## α-cristobalite SiO2(101) with 4.9 single silanols per nm², reaction O-Si(NMe2)3* + NH3 → O-Si(NH2)(NMe2)2* + HNMe2 (co-reactant's ligand exchange; following O-H* + Si(NMe2)4 → O-Si(NMe2)3* + HNMe2; the grafted Si is bonded to one O of the surface), 1.63 nm² cell
r2SCAN+rVV10 results
TS bond length of the new Si-N bond: 2.11 Å
TS bond length of the new H-O bond: 2.08 Å
TS bond length of the new H-N bond: 1.07 Å
TS bond length of the scissile N-H bond: 1.02 Å
TS bond length of the scissile O-H bond: 1.62 Å
TS bond length of the scissile Si-N bond: 1.95 Å